{"compound": "monoclinic RbK2Ag3C6", "space_group": "#12", "method": "HSE06", "volume [Å³/atom]": 25.7}
{"compound": "monoclinic Ga2Si2Se7", "space_group": "#12", "method": "SevenNet-0 (machine-learned potential)", "formation energy [eV/atom]": -0.28}
{"compound": "O1-NiO2", "space_group": "P-3m1", "system": "started as C2/m", "method": "GAM", "calculated band gap [eV]": 0.64}
{"compound": "CsGeI2Br", "space_group": "Pmmm", "method": "optB88-vdW", "bulk modulus [GPa]": 20}
{"compound": "Co3Cu5", "space_group": "P4/mmm", "method": "EAM (force field)", "lowest optical phonon at the zone centre (negative if imaginary) [cm⁻¹]": 67.81}
{"compound": "rhombohedral Zr2WTi2C5", "space_group": "#160", "system": "R3m-ordered, unlike-pair fraction 12%", "method": "PBEsol", "volume [Å³/atom]": 11.0}
{"compound": "hexagonal In5Sb3S", "space_group": "#193", "method": "PET-OMAD-S (machine-learned potential)", "remark": "without LO-TO splitting", "highest zone-center phonon frequency [cm-1]": 218}
{"compound": "HfZr2TiO8", "space_group": "C222", "method": "GW (G0W0@r²SCAN)", "calculated band gap [eV]": 4.94}
{"compound": "rhombohedral Cs4MgAs2", "space_group": "#166", "method": "PBEsol", "volume [Å³/atom]": 46.8}
{"compound": "cubic Si3As4", "space_group": "#215", "system": "under uniaxial strain of -1.5% in the [111] direction", "method": "r2SCAN", "volume [Å³/atom]": 21.4}
{"compound": "Cd3Y3RhCuZn", "space_group": "P-62c", "method": "r2SCAN", "volume [Å³/atom]": 21.1}
{"compound": "tetragonal PtPdSi", "space_group": "#129", "method": "LAK", "remark": "doubtful: it includes the strain energy of another functional's geometry", "formation energy [eV/atom]": -0.61}
{"compound": "monoclinic Sr2AgTl", "space_group": "#11", "method": "PBEsol", "lowest optical phonon at the zone centre (negative if imaginary) [cm⁻¹]": 42.25}
{"compound": "monoclinic Mg4In4Ga", "space_group": "#8", "method": "r2SCAN", "density of states within about 0.2 eV of the Fermi level [states/eV per atom]": 0.384}
{"compound": "trigonal Hg3Cd5S7Se", "space_group": "#156", "method": "Stillinger-Weber (force field)", "lowest optical phonon at the zone centre (negative if imaginary) [cm⁻¹]": 25.92}
{"compound": "orthorhombic CsRb2CdF5", "space_group": "#71", "system": "-2.25% isotropic strain within the (100) plane", "method": "HSE06", "calculated band gap [eV]": 6.40}
{"compound": "tetragonal BiGaO3", "space_group": "#99", "method": "HSE06+D3", "volume [Å³/atom]": 12.7}
{"compound": "C12H12S4", "space_group": "P21/c", "method": "rVV10", "remark": "doubtful: the cell isn't fully relaxed", "mean electron effective mass [m_e]": 2.79}
{"compound": "hexagonal Cs4RbKP2", "space_group": "#187", "method": "PBEsol", "formation energy [eV/atom]": -0.20}
{"compound": "rhombohedral Ta2W3Mo2", "space_group": "#166", "method": "PBEsol", "bulk modulus [GPa]": 280}
{"compound": "rhombohedral Ti4C3", "space_group": "#166", "method": "HSE06", "volume [Å³/atom]": 11.4}
{"compound": "tetragonal Ni2C", "space_group": "#136", "method": "RPA@r²SCAN", "formation energy [eV/atom]": 0.25}
{"compound": "hexagonal Ta4V3", "space_group": "#191", "method": "PET-MAD-S 1.6 (machine-learned potential)", "volume [Å³/atom]": 16.3}
{"compound": "monoclinic CaTiGe2O7", "space_group": "#5", "method": "EV93", "remark": "doubtful", "hole mass (harmonic mean over directions) [m_e]": 2.530}
{"compound": "monoclinic HfGeN2O", "space_group": "#9", "system": "-1% isotropic strain within the (001) plane", "method": "PET-MAD-S 1.6+D3(BJ) (machine-learned potential)", "energy relative to the unstrained cell [meV/atom]": 1.521, "mean in-plane stress, positive in tension [GPa]": -1.453}
{"compound": "monoclinic CdScAlSe2Te2", "space_group": "#5", "method": "PET-MAD-S 1.6 (machine-learned potential)", "shear modulus (Hill average) [GPa]": 12.64, "Young's modulus (Hill average) [GPa]": 32.93, "Poisson's ratio (Hill average)": 0.303, "longitudinal speed of sound in a polycrystal [km/s]": 3.141, "transverse speed of sound in a polycrystal [km/s]": 1.670, "elastic Debye temperature [K]": 176.3}
{"compound": "tetragonal Co3Ru2", "space_group": "#123", "method": "PBEsol", "bulk modulus [GPa]": 279}
{"compound": "rhombohedral In6GaP7", "space_group": "#146", "method": "GAM", "formation energy [eV/atom]": -0.11}
{"compound": "tetragonal Sc2PdSb3", "space_group": "#115", "system": "+1.5% isotropic strain within the (001) plane", "method": "HSE06", "density of states within about 0.2 eV of the Fermi level [states/eV per atom]": 0.449}
{"compound": "tetragonal BaPtCdGa2", "space_group": "#119", "system": "-2.25% [110] uniaxial strain, lateral dimensions fixed", "method": "SCAN", "density of states within about 0.2 eV of the Fermi level [states/eV per atom]": 0.608}
{"compound": "rhombohedral KNa2YCl6", "space_group": "#146", "method": "HSE06", "lattice constant a [Å]": 7.154, "lattice constant c [Å]": 19.51, "density [g/cm³]": 2.228, "mean distance to the nearest neighbour [Å]": 2.718, "shortest distance from Y to its first shell of neighbours [Å]": 2.647, "longest distance from Y to its first shell of neighbours [Å]": 2.649}
{"compound": "monoclinic Mo2TiPtSe8", "space_group": "#10", "system": "pressurized to 2 GPa", "method": "GFN1-xTB (tight binding)", "remark": "doubtful: it relaxed to a cell whose proportions differ from the given one's by over 8%", "volume [Å³/atom]": 19.3}